| Crystal | Case | Theory | Remark | Result |
|---|---|---|---|---|
| 2H-MoS2 (P63/mmc) substitutionally doped with iron to 7.7×10²⁰ cm⁻³ (4.17% of the molybdenum sites) | bulk vdW solid, neutral dopant array, undoped-host lattice parameters from r2SCAN+rVV10, site point group mm2, SOC off | TASK on r2SCAN+rVV10 geometries | not checked against measurements; another form is close in energy, and other methods may prefer it | calculated centre of gravity of the lowest minority-spin impurity band in the gap above the valence-band edge 0.82 eV; calculated bottom of the lowest minority-spin impurity band in the gap, above the valence band edge 0.62 eV; calculated upper band edge of the lowest minority-channel dopant band within the bandgap, referenced to the VBM 0.91 eV; occupied fraction of the lowest minority-spin defect band inside the band gap 0.0 %; PDOS weight on Fe of the lowest minority-spin in-gap impurity state 43 %; weight of the lowest minority-spin in-gap impurity band on the atoms neighboring Fe 7 % |
| SiC (polytype 4H, P63mc) with 7.6×10²⁰ cm⁻³ of Be impurities at 1.56% occupancy of the C sublattice | neutral impurity under periodic boundary conditions, cubic-like (k) site surrounded by 4 Si, site-symmetry group 3m, cell held at the undoped r2SCAN lattice, without spin-orbit coupling | r2SCAN meta-GGA | not checked against measurements; another form is close in energy, and other methods may prefer it; the valence band edge is ill-defined | calculated centre of gravity of the lowest minority-spin impurity band in the gap above the valence-band edge 0.77 eV; calculated bottom of the lowest minority-spin impurity band in the gap, above the valence band edge 0.66 eV; calculated upper band edge of the lowest minority-channel dopant band within the bandgap, referenced to the VBM 0.91 eV; occupied fraction of the lowest minority-spin defect band inside the band gap 100 %; PDOS weight on Be of the lowest minority-spin in-gap impurity state 28 %; weight of the lowest minority-spin in-gap impurity band on the atoms neighboring Be 29 % |
| heavily zinc-doped 3C-SiC (F-43m, doping concentration 1.5×10²¹ cm⁻³, 3.12% Si-site substitution) | neutral dopants in a periodic supercell, undoped r2SCAN lattice parameters, without SOC | TASK on r2SCAN geometries | not checked against measurements; its carriers are neither clearly free nor bound; the valence band edge is ill-defined | calculated centre of gravity of the lowest minority-spin impurity band in the gap above the valence-band edge 0.11 eV; calculated bottom of the lowest minority-spin impurity band in the gap, above the valence band edge -0.11 eV; calculated upper band edge of the lowest minority-channel dopant band within the bandgap, referenced to the VBM 0.61 eV; occupied fraction of the lowest minority-spin defect band inside the band gap 92 %; PDOS weight on Zn of the lowest minority-spin in-gap impurity state 18 %; weight of the lowest minority-spin in-gap impurity band on the atoms neighboring Zn 41 % |